Computed values

crystal; space group; method; remark; surface energy [J/m²]
Al6Zn3SiP4Se8(107) surface; I-42m, tetragonal; DFT (r2SCAN); may be polar; 0.7
GdAg4Ir3S8O32(001) surface; C2/m, monoclinic; DFT (r2SCAN); -; 0.4